Calculated properties

SrAuAg (No. 187)
functional: MACE-MPA-0 (machine-learned potential)
elastic stiffness c44: 16.49 GPa
isotropic Poisson ratio (VRH): 0.339
longitudinal sound speed in the polycrystalline material: 2.664 km s⁻¹
transverse acoustic velocity v$_T$ in polycrystalline form: 1.315 km s⁻¹
θ$_D$ from the mean sound velocity: 146.3 K

Sc$_3$Pt$_2$Sn$_3$ (No. 189)
functional: PET-OMat-S (machine-learned potential)
elastic stiffness c44: 52.64 GPa
isotropic Poisson ratio (VRH): 0.296
longitudinal sound speed in the polycrystalline material: 4.063 km s⁻¹
transverse acoustic velocity v$_T$ in polycrystalline form: 2.186 km s⁻¹
θ$_D$ from the mean sound velocity: 264.1 K